First-principles data

Formula, Case, Theory, Result
the first transition state in the aqueous cleavage of the Si-C bond of Si(OH)3-CH3 (a cluster model of a low-k organosilicate) by water (helped by ethylenediamine), "3 further explicit waters, etchant at 1 mol/L, associative path; at this point: Si-O forms and H transfer", ωB97M-V/SMD//B3LYP-D4, Wiberg index of the scissile Si–C bond to the leaving group 0.77; IAO atomic charge at the Si centre 1.77 e; intrinsic atomic orbital (IAO) charge of the departing carbon -0.92 e; Wiberg bond index (WBI) for the incipient Si–O bond 0.33
first intermediate in the aqueous cleavage of the Si-C bond of Si(OH)3-CH2SiH3 (a cluster model of SiC or SiCO) by acid hydrolysis with H3O⁺, "2 further explicit waters, etchant at 1 mol/L, dissociative path; at this point: with the bond whole", ωB97M-V/SMD//B3LYP-D4, Wiberg index of the scissile Si–C bond to the leaving group 0.26; IAO atomic charge at the Si centre 1.97 e; intrinsic atomic orbital (IAO) charge of the departing carbon -0.99 e
the first transition state in the aqueous cleavage of the Si-C bond of SiF3-CH3 (a cluster model of a low-k organosilicate) by OH⁻, "3 further explicit waters, etchant at 1 mol/L, associative path; at this point: Si-O forms and H transfer", ωB97M-V/SMD//B3LYP-D4, Wiberg index of the scissile Si–C bond to the leaving group 0.85; IAO atomic charge at the Si centre 2.01 e; intrinsic atomic orbital (IAO) charge of the departing carbon -0.96 e; Wiberg bond index (WBI) for the incipient Si–O bond 0.06
transition state in the aqueous cleavage of the Si-C bond of Si(CH3)3-CH3 (a cluster model of a low-k organosilicate) by HF2⁻, "3 further explicit waters, etchant at 1 mol/L, direct path with no adduct; at this point: Si-F forms, Si-C breaks and H transfer", ωB97M-V/SMD//B3LYP-D4, Wiberg index of the scissile Si–C bond to the leaving group 0.41; IAO atomic charge at the Si centre 1.46 e; intrinsic atomic orbital (IAO) charge of the departing carbon -0.92 e; Wiberg bond index (WBI) for the incipient Si–F bond 0.31
"second transition state in the aqueous cleavage of the Si-C bond of Si(OH)3-CH=CH2 (a cluster model of a low-k film, as made or after a plasma) by F⁻", "3 further explicit waters, etchant at 1 mol/L, associative path; at this point: Si-C breaks and 2 H transfers", ωB97M-V/SMD//B3LYP-D4, Wiberg index of the scissile Si–C bond to the leaving group 0.20; IAO atomic charge at the Si centre 1.92 e; intrinsic atomic orbital (IAO) charge of the departing carbon -0.62 e
"the intermediate in the aqueous cleavage of the Si-C bond of Si(OH)3-CH2NH2 (a cluster model of a low-k film, as made or after a plasma) by OH⁻", "3 further explicit waters, etchant at 1 mol/L, associative path; at this point: adduct", ωB97M-V/SMD//B3LYP-D4, Wiberg index of the scissile Si–C bond to the leaving group 0.59; IAO atomic charge at the Si centre 1.74 e; intrinsic atomic orbital (IAO) charge of the departing carbon -0.57 e
second transition state in the aqueous cleavage of the Si-C bond of SiF3-CH3 (a cluster model of a low-k organosilicate) by HF2⁻, "4 further explicit waters, etchant at 1 mol/L, associative path; at this point: Si-F forms and H transfer", ωB97M-V/SMD//B3LYP-D4, Wiberg index of the scissile Si–C bond to the leaving group 0.74; IAO atomic charge at the Si centre 1.91 e; intrinsic atomic orbital (IAO) charge of the departing carbon -0.94 e; Wiberg bond index (WBI) for the incipient Si–F bond 0.20
intermediate in the aqueous cleavage of the Si-C bond of Si(CH3)3-CH3 (a cluster model of a low-k organosilicate) by water, "3 further explicit waters, in pure water, dissociative path; at this point: with the bond broken and nothing in its place", ωB97M-V/SMD//B3LYP-D4, Wiberg index of the scissile Si–C bond to the leaving group 0.15; IAO atomic charge at the Si centre 1.56 e; intrinsic atomic orbital (IAO) charge of the departing carbon -0.63 e
first transition state in the aqueous cleavage of the Si-C bond of SiF3-CH3 (a cluster model of a low-k organosilicate) by HF, "4 further explicit waters, etchant at 1 mol/L, associative path; at this point: Si-F forms and H transfer", ωB97M-V/SMD//B3LYP-D4, Wiberg index of the scissile Si–C bond to the leaving group 0.85; IAO atomic charge at the Si centre 1.99 e; intrinsic atomic orbital (IAO) charge of the departing carbon -0.95 e; Wiberg bond index (WBI) for the incipient Si–F bond 0.10
the second transition state in the aqueous cleavage of the Si-C bond of Si(OSiH3)2(OH)-CH3 (a cluster model of a low-k organosilicate) by HF2⁻, "3 further explicit waters, etchant at 1 mol/L, associative path; at this point: Si-C breaks and H transfer", ωB97M-V/SMD//B3LYP-D4, Wiberg index of the scissile Si–C bond to the leaving group 0.43; IAO atomic charge at the Si centre 1.87 e; intrinsic atomic orbital (IAO) charge of the departing carbon -0.86 e